Computed values

Compound  Symmetry  Method  Remark  Excess enthalpy over a mechanical mixture of Imma YScO3 and Imma YAlO3 [meV/atom]
Y2ScAlO6  C2/m  DFT-HSE06  doubtful: the cell and its end members may not have kept one structure  18.42